r2SCAN+rVV10 gives the reaction [C6H6N]* + MoCl5 → Cl* + [C6H6N]MoCl4* at a full inhibitor layer of aniline (bound by aniline → C6H6N* + ½ H2; 3.9 per nm²) on bare copper(100) (lateral cell area: 1.01 nm²) a reacting Mo-N distance at the transition state of 2.09 Å, a reacting Mo-Cl distance at the transition state of 3.30 Å and a reacting Cl-Cu distance at the transition state of 2.22 Å.